DFT results

formula  case  theory  remark  result
an O vacancy near the interface of amorphous Al2O3 on amorphous In3GaZn2O8  2.3 Å into the amorphous In3GaZn2O8 from interface 1, at a site bonded to 2 Ga + 1 Zn  r²SCAN  one site in one model; one charge is only metastable; the glass itself may hold the carrier; includes a wider rearrangement of the stack; not converged with the cell's size; a lower structure may be missing; the same calculation in HSE06 missed its lab check  transition level above valence band of amorphous In3GaZn2O8 (+2/0) 1.90 eV
extra O atom at an interstitial site near the amorphous HfO2/amorphous In3GaZn2O8 interface  2.8 Å into the amorphous HfO2 from interface 1, bonded to 3 Hf + 1 O at charge +2, bonded to 3 Hf at charge -2  TASK  one site in one model; the glass itself may hold the carrier; includes a wider rearrangement of the stack; the defect moves or rebonds away from this site; the same calculation in HSE06 missed its lab check  transition level above valence band of amorphous In3GaZn2O8 (0/-2) 0.24 eV